Calculated properties

According to GGA-PBEsol, La2AlNiO6 (lanthanum aluminum nickel oxide) (space group C2/m) (remark: doubtful: the cell and its end members may not have kept one structure) has an E_mix (ref. LaNiO3 and LaAlO3, both Imma) of 56.28 meV per atom.